Simulation summary

| Compound | System | Functional | Remark | (0/-1) charge transition level above the VBM of 4H-SiC [eV] |
|---|---|---|---|---|
| carbon dangling bond (three silicon neighbors) with added fluorine near the interface between SiO2 and the polar faces of 4H-SiC (model 3) | 0.9 Å into the 4H-SiC from interface 2, the C face, (000-1), of 4H-SiC against SiO2 | DFT-r2SCAN | one site in one model; one charge is only metastable; a lower structure may be missing; a nearby site is lower; a lower state of another sort isn't counted; the same calculation in HSE06 missed its lab check | 2.70 |